When the (10-10) facet of trigonal Ga3Sc9O2 (space group P-3m1, no. 164) (outermost layer a half-occupied layer of Sc, subsurface ScGaO, 2 Sc and ScGa) is calculated with DFT-r2SCAN, the tensile surface stress τ averaged over in-plane directions is 0.5 N/m.
When the (100) facet of orthorhombic Ru2Ge3 (space group Pbcn, no. 60) (outermost layer a half-occupied layer of Ge, subsurface Ge and 2 Ru, from the bulk band edges) is calculated with DFT-HSE06, the IP is 4.59 eV.
We ran DFT-r2SCAN on a random alloy of Ga0.633P0.367N (space group P63mc) (remark: The cell didn't keep the structure that is given, since its atoms moved up to 2.7 Å from their sites, so its values are those of a distorted form; Its mixing energy is beyond any such alloy's, so the calculation probably failed) and found that its alloy formation energy relative to the end members is -168.2 meV per atom, its regular-solution interaction parameter is -1.449 eV per shared site, its calculated density is 4.73 g/cc and its deviation from Vegard's law, (V − V_Vegard)/V_Vegard is -15.4 %.
When tetragonal NaCsO (space group P4/nmm, no. 129) is calculated with r2SCAN+rVV10 (remark: The free layer's ionisation energy lies outside the usual range, so it may be wrong), the layer thickness between outermost atomic planes is 5.37 Å, the lattice strain on going from bulk to free-standing monolayer is -1.3 %, the bulk layer spacing d is 8.03 Å and the d_min (interlayer, atom to atom) is 3.94 Å.
When Hf vacancy in CeHf3O8 (space group P1) (site 1a at 0.48 0.51 0.95, in the growth that favours it most) is calculated with r2SCAN with HSE06 band edges, the charge-state -4 formation energy (E_F at the VB maximum) is 12.49 eV.
We ran DFT-HSE06 on a statistically disordered mixed crystal of Zr0.625Sn0.375O2 (space group Pbcn, no. 60) and found that its theoretical SOC-corrected band gap is 5.05 eV.
We ran DFT-r2SCAN on Si as a dilute alloying solute in AlB2-type manganese diboride (remark: it replaces B) and found that its ΔH_soln (at solute saturation) is 3.01 eV and its solute relaxation volume is 10.9 Å³ per solute atom.
We ran DD-RSH-CAM on interstitial Al in AlSb (space group F-43m) (remark: further charges may be stable) and found that its (+1/0) CTL above the VBM is 1.77 eV and its (+1/0) CTL below the CBM is 0.04 eV.